When the initial uptake of tetrakis(dimethylamido)titanium with no inhibitor on bare Ru(0001) versus amorphous Si3N4 with 4.3 NH2 and 4.3 NH per nm² (precursor at 10 Pa) is calculated with transition-state theory on r2SCAN+rVV10 (no better than guessing on published processes) (remark: this method missed its lab check on sticking probabilities; first steps on ideal surfaces, not a film's selectivity; one patch of a glass that a learned potential made; the slab has a lower form; this approach missed its lab check on selectivity; uptake on Ru(0001) may be too high), the log10 of the uptake rate on Ru(0001) over that on Si3N4 (150 °C) is 3.3, the log10 of the uptake rate on Ru(0001) over that on Si3N4 (250 °C) is 4.2 and the log10 of the uptake rate on Ru(0001) over that on Si3N4 (350 °C) is 4.8.